DFT results

RhCuSe4 (100) surface in P2/m, thickness t = 19.2 Å
functional: HSE06
calculated energy band gap: 0.00 eV

L10 AuCu, Ga_Cu defect, 1 out of 16
functional: PBEsol
remark: doubtful: it relaxed to a cell whose proportions differ from the given one's by over 8%
DOS within ~0.4 eV of E_F: 0.306 states/eV per atom

Zn7SSe6 in Imm2, neutral V_Zn defect (site 2 of 4), vs. pure elements, 28 atoms/cell
functional: r2SCAN
formation enthalpy: 3.85 eV

C15 LuRh2, neutral Lu_Rh defect, 24-atom host supercell, Lu-rich regime
functional: PBEsol
formation enthalpy: 0.15 eV

tiemannite (mercury selenide), Sn_Se defect, 25% Sn doping
functional: OFR2
remark: doubtful
total spin magnetic moment of the cell: 0.464 μB
largest local magnetic moment (spin contribution): 0.097 μB

PtPd3 (11-20) surface in P-6m2, thickness t = 5.5 Å
functional: TASK
DOS within ~0.2 eV of E_F: 1.659 states/eV per atom

Mg2Rh3In (110) surface in P4/mmm, thickness t = 4.4 Å
functional: r2SCAN+SOC
DOS within ~0.2 eV of E_F: 1.186 states/eV per atom

NiAuIn4 (101) surface in P4/mmm, thickness t = 7.3 Å
functional: HSE06
E_vac − E_F: 4.10 eV